DFT results

With r2SCAN, we obtain for a random alloy of Hf0.233Ta0.767C in Fm-3m a mean nearest neighbour distances (Hf–C) of 2.27 Å and a mean nearest neighbour distances (Ta–C) of 2.24 Å.
With r2SCAN, we obtain for the (100) surface of Al5Ni2Ba in Immm, no. 71 (Al5Ni2Ba-terminated, with Al5Ni2Ba beneath) a surface energy of 1.35 J/m².